Computed values

Within GGA-PBEsol, Ti2W3Ni in P4/mmm is found to have a phonon-limited resistivity at 300 K along the best direction of 17.29 μΩ cm, a ratio of the highest to the lowest resistivity by direction of 1.32, a phonon-limited resistivity at 77 K by Ziman's formula of 3.03 μΩ cm, a rise of the phonon-limited resistivity with temperature at 300 K of 0.36 % per K, a Drude lifetime of the electrons at 300 K of 10.1 fs and a plasma energy in PBEsol of 5.07 eV.
2H-NaTaS2 (temperature: 300) was studied in Boltzmann equation in r2SCAN, where its mean lattice thermal conductivity at 300 K by the Boltzmann equation in r2SCAN equals 19.32 W/(m K).